[DD-PBE0 on HSE06 geometries] diamond cubic Si [Fd-3m], monovacancy neighboring a Ge substitutional, charge -1, spin 3/2, about C3v symmetry, nucleus: Si with 4 Si at 2.36 to 2.37 Å, 3.94 Å from the atom with the most spin, mean of 6 alike (remark: the ground state is unsure): Voronoi spin population of the atom = 0.034 electrons